Calculated properties

compound, symmetry, system, functional, result
Sn2CdO3, P4/nmm, lattice parameters set to Sn2ZnO3 values, rev-vdW-DF2, mean distance to the nearest neighbour 2.205 Å; mean distance from the Cd site to its 4 nearest neighbours 2.160 Å
WMoS4, -, atomically thin sheet, DFT (PBE), mean distance to the nearest neighbour 2.414 Å; height between the outermost atoms 3.135 Å; lattice constant a 3.185 Å; lattice constant b 5.518 Å; mean distance from the S site to its 3 nearest neighbours 2.416 Å
lutetium tantalate (LuTaO4), I-4m2, lattice parameters set to ScTaO4 values, DFT-LDA, mean distance to the nearest neighbour 1.961 Å; mean distance from the Lu site to its 6 nearest neighbours 2.114 Å
TiNbSi4, F222, "(010) plane strained biaxially by -3.6%, remaining dimensions unchanged", DFT (PBE), mean distance to the nearest neighbour 2.464 Å; shortest distance from Si to its first shell of neighbours 2.445 Å; longest distance from Si to its first shell of neighbours 3.206 Å
MgZn3O4, I-42m, "(001) plane strained biaxially by +2.4%, remaining dimensions unchanged", DFT (PBEsol), mean distance to the nearest neighbour 2.002 Å; shortest distance from Mg to its first shell of neighbours 2.001 Å; longest distance from Mg to its first shell of neighbours 2.001 Å
Mg4Zn3O7, Imm2, "+3% biaxial strain in the (010) plane, other dimensions held", DFT (PBE), mean distance to the nearest neighbour 2.142 Å; shortest distance from O to its first shell of neighbours 2.142 Å; longest distance from O to its first shell of neighbours 2.250 Å
MgGeI4, -, "atomically thin sheet, lattice parameters set to CdGeI4 values", DFT (PBEsol), mean distance to the nearest neighbour 2.929 Å; height between the outermost atoms 3.386 Å; mean distance from the Mg site to its 6 nearest neighbours 2.924 Å
CrCS, Pmn21, "-1.5% uniaxial strain along [001], other dimensions held", DFT (PBEsol), mean distance to the nearest neighbour 1.792 Å; shortest distance from S to its first shell of neighbours 1.708 Å; longest distance from S to its first shell of neighbours 1.708 Å
VFe2Sn, I4/mmm, "(100) plane strained biaxially by +1.5%, remaining dimensions unchanged", DFT (PBE), mean distance to the nearest neighbour 2.618 Å; shortest distance from V to its first shell of neighbours 2.616 Å; longest distance from V to its first shell of neighbours 3.076 Å
AlCu, R-3m, lattice parameters set to PtCu values, DFT (PBEsol), mean distance to the nearest neighbour 2.634 Å; mean distance from the Al site to its 12 nearest neighbours 2.667 Å
Ga4ScAlN6, Cm, "-3.6% [001] uniaxial strain, lateral dimensions fixed", r2SCAN meta-GGA, mean distance to the nearest neighbour 1.914 Å; shortest distance from Al to its first shell of neighbours 1.856 Å; longest distance from Al to its first shell of neighbours 1.908 Å
PbZn3Se2Te2, R3m, lattice parameters set to PbCd3Se2Te2 values, DFT (PBE), mean distance to the nearest neighbour 2.662 Å; mean distance from the Zn site to its 6 nearest neighbours 3.080 Å
Pb3SnRu2O9, P4/mmm, "(100) plane strained biaxially by +2%, remaining dimensions unchanged", DFT (PBEsol), mean distance to the nearest neighbour 2.156 Å; shortest distance from Sn to its first shell of neighbours 1.991 Å; longest distance from Sn to its first shell of neighbours 2.136 Å
WMoS3Se, Cm, applied [001]–[010] shear of +4.5%, r²SCAN+D3(BJ), mean distance to the nearest neighbour 2.407 Å; shortest distance from Mo to its first shell of neighbours 2.383 Å; longest distance from Mo to its first shell of neighbours 2.528 Å
InFePBr, P4mm, on the lattice of InScPBr, rev-vdW-DF2, mean distance to the nearest neighbour 2.707 Å; mean distance from the Fe site to its 4 nearest neighbours 2.566 Å
SnCSi6, R3m, "(0001) plane strained biaxially by +1.5%, remaining dimensions unchanged", DFT (PBE), mean distance to the nearest neighbour 2.198 Å; shortest distance from C to its first shell of neighbours 2.051 Å; longest distance from C to its first shell of neighbours 2.051 Å
strontium nickel molybdate (Sr2NiMoO6), I4/m, "+3% [100] uniaxial strain, lateral dimensions fixed", r2SCAN meta-GGA, mean distance to the nearest neighbour 2.080 Å; shortest distance from Sr to its first shell of neighbours 2.640 Å; longest distance from Sr to its first shell of neighbours 2.988 Å
WSiAs, P4/nmm, lattice parameters set to NbSiAs values, DFT (PBEsol), mean distance to the nearest neighbour 2.578 Å; mean distance from the W site to its 9 nearest neighbours 2.673 Å
Ti3VO8, C2/m, "(100) plane strained biaxially by +1.5%, remaining dimensions unchanged", DFT (PBEsol), mean distance to the nearest neighbour 1.940 Å; shortest distance from Ti to its first shell of neighbours 1.947 Å; longest distance from Ti to its first shell of neighbours 2.007 Å
Ba2Sr2Sn3Si5, Cm, "(001) plane strained biaxially by -3%, remaining dimensions unchanged", r2SCAN meta-GGA, mean distance to the nearest neighbour 2.732 Å; shortest distance from Ba to its first shell of neighbours 3.121 Å; longest distance from Ba to its first shell of neighbours 3.380 Å
HfTeSe2, -, sheet, DFT (PBE), mean distance to the nearest neighbour 2.685 Å; height between the outermost atoms 6.871 Å; lattice constant a 3.849 Å; lattice constant b 5.441 Å; mean distance from the Se site to its 4 nearest neighbours 2.788 Å
NbW2MoSe8, Imm2, "(010) plane strained biaxially by +2.25%, remaining dimensions unchanged", PBE+D3(BJ), mean distance to the nearest neighbour 2.557 Å; shortest distance from Se to its first shell of neighbours 2.550 Å; longest distance from Se to its first shell of neighbours 2.591 Å
yttrium tantalate (YTaO4), P-4m2, lattice parameters set to TiTaO4 values, DFT (PBEsol), mean distance to the nearest neighbour 2.082 Å; mean distance from the Y site to its 4 nearest neighbours 2.156 Å
InAlP2, P-4m2, "+1% [110] uniaxial strain, lateral dimensions fixed", DFT (PBE), mean distance to the nearest neighbour 2.451 Å; shortest distance from P to its first shell of neighbours 2.414 Å; longest distance from P to its first shell of neighbours 2.562 Å